r2SCAN+rVV10 run on isolated slab with 6 metal-atom layers built from bulk ferroelectric Pca21 HfO2 in the (010) orientation, polar axis c, with 2 × (O added as a peroxide) on each face per 26 Å² cell (remark: not checked against measurements) finished: Δd_1,2/d_bulk (cation layers counted from the higher-vacuum-level face) = 0.6 %, Δd_2,3/d_bulk (cation layers counted from the higher-vacuum-level face) = -0.1 %, Δd_3,4/d_bulk (cation layers counted from the higher-vacuum-level face) = 0.3 %, Δd_4,5/d_bulk (cation layers counted from the higher-vacuum-level face) = -0.5 %, Δd_5,6/d_bulk (cation layers counted from the higher-vacuum-level face) = 4.1 %
r2SCAN+rVV10 run on isolated slab with 12 metal-atom layers built from bulk ferroelectric Pca21 Hf0.5Zr0.5O2 in the (011) orientation, polar axis c, Hf and Zr in alternate planes, 1×2 cell, with 1 × (O²⁻ added on the positive face and O²⁻ taken off on the negative face) per 75 Å² cell (remark: not checked against measurements) finished: cation interlayer relaxation Δd_1,2 vs. bulk (counted from the P+ surface) = -16.6 %, cation interlayer relaxation Δd_2,3 vs. bulk (counted from the P+ surface) = 4.8 %, cation interlayer relaxation Δd_3,4 vs. bulk (counted from the P+ surface) = -2.2 %, cation interlayer relaxation Δd_4,5 vs. bulk (counted from the P+ surface) = 0.6 %, cation interlayer relaxation Δd_5,6 vs. bulk (counted from the P+ surface) = -0.7 %, cation interlayer relaxation Δd_6,7 vs. bulk (counted from the P+ surface) = 0.4 %
r2SCAN+rVV10 run on t-ZrO2 (100) slab in vacuum (P42/nmc, 8 cation layers), indexed on a 3.6 × 3.6 × 5.2 Å cell, with 3 × (O replaced by 2 F) on each face per 37 Å² cell (remark: not checked against measurements; it may have no barrier to the lower form; only metastable) finished: Δd_1,2/d_bulk (cation layers counted from the higher-vacuum-level face) = 10.6 %, Δd_2,3/d_bulk (cation layers counted from the higher-vacuum-level face) = -2.7 %, Δd_3,4/d_bulk (cation layers counted from the higher-vacuum-level face) = 2.5 %, Δd_4,5/d_bulk (cation layers counted from the higher-vacuum-level face) = -0.6 %, Δd_5,6/d_bulk (cation layers counted from the higher-vacuum-level face) = -1.1 %, Δd_6,7/d_bulk (cation layers counted from the higher-vacuum-level face) = 8.9 %